First-principles data

Nb-site P in amorphous Ni60Nb40, averaged over the different sites by DFT (r2SCAN) (remark: not checked against measurements; a learned potential made the glass; some hops differ from the host atom's; only 1 site gave a value; sites were chosen for an easy hop of the host's atom) -> vacancy binding energy, E_b, with a neighbouring Nb vacancy (positive if attractive) 0.08 eV